HSE06+D3 run on I3Lu (space group P6_3/m, no. 176), +5.4% shear strain between [0001] and [11-20] finished: theoretical band-gap energy = 3.3 eV; vs measured: unstrained I3Lu (R-3): band gap = 4.2 eV
r2SCAN run on Cd3Hg2Se4Te (space group R3m) finished: compression modulus = 48 GPa
CHGNet 0.3.0 (machine-learned potential) run on Mn6O (space group P-31m, no. 162), -2.25% uniaxial strain along [11-20], other dimensions held (remark: doubtful: it relaxed to a cell whose proportions differ from the given one's by over 8%) finished: E_strained − E_unstrained = 5.035 meV atom⁻¹, σ (uniaxial, tension positive) = -7.278 GPa
PBEsol run on CaRb2SnTe4 (space group I-42m, no. 121) finished: compression modulus = 17 GPa